DFT results

amorphous In-Ga-O with In:Ga = 1:2, Ga atom (bonded to 5 O; to 4 O without the defect; 2.13 Å from the defect) at an O vacancy holding one H (charge -1; as H on metal; the missing O was bonded to 3 Ga; nearest metals Ga at 1.9 Å, Ga at 2.1 Å, Ga at 2.4 Å, Ga at 2.7 Å and Ga at 3.4 Å) / r2SCAN (remark: such values missed their lab check; a learned potential made the glass; it may ionize in a larger cell; metals trap two of the electrons, and in HSE06 such forms are almost never as stable as charge +1; the sign means little, as η is near 1) / ⁷¹Ga C_Q -15.7 MHz / asymmetry η$_Q$ of the quadrupole coupling tensor 0.95
amorphous Ga-Zn oxide (Ga:Zn = 5:1), Ga atom (bonded to 4 O and 1 H; to 5 O without the defect; 1.79 Å from the defect) at an O vacancy holding two H (charge +2; as one H on metal and a hydroxyl; the missing O was bonded to 3 Ga; nearest metals Ga at 1.9 Å, Ga at 2.0 Å, Ga at 2.1 Å, Zn at 3.0 Å and Ga at 3.1 Å) / r2SCAN (remark: such values missed their lab check; a learned potential made the glass; the sign means little, as η is near 1) / ⁷¹Ga C_Q -32.3 MHz / asymmetry η$_Q$ of the quadrupole coupling tensor 0.95
amorphous phase of In-Ga-Zn-O with 1:4:1 cation stoichiometry, Ga atom (bonded to 5 O at 1.89 to 2.02 Å), pristine, quenched model 3 / LAK on r²SCAN geometries (remark: such values missed their lab check; a learned potential made the glass) / ⁷¹Ga C_Q -12.4 MHz
amorphous In-Ga-O with In:Ga = 1:5, Ga atom (bonded to 4 O; 2.63 Å from the defect) at interstitial H (charge -1; as H on metal; nearest metals Ga at 1.5 Å, Ga at 2.2 Å, Ga at 2.6 Å, Ga at 3.2 Å and Ga at 3.3 Å) / LAK on r²SCAN geometries (remark: such values missed their lab check; a learned potential made the glass; usually not the lowest form at this charge) / ⁷¹Ga C_Q 28.1 MHz
amorphous phase of In-Ga-Zn-O with 1:2:1 cation stoichiometry, Ga atom (bonded to 4 O; 2.55 Å from the defect) at an O vacancy (charge +2; the missing O was bonded to 2 Ga and 2 Zn; nearest metals Ga at 2.1 Å, Zn at 2.2 Å, Zn at 2.5 Å, Ga at 2.6 Å and Ga at 3.4 Å) / r2SCAN (remark: such values missed their lab check; a learned potential made the glass) / ⁷¹Ga C_Q -15.9 MHz / asymmetry η$_Q$ of the quadrupole coupling tensor 0.77
amorphous Ga-Zn-O with Ga:Zn = 2:1, Ga atom (bonded to 4 O at 1.81 to 1.90 Å), pristine, quenched model 7 / LAK on r²SCAN geometries (remark: such values missed their lab check; a learned potential made the glass) / ⁷¹Ga C_Q 15.9 MHz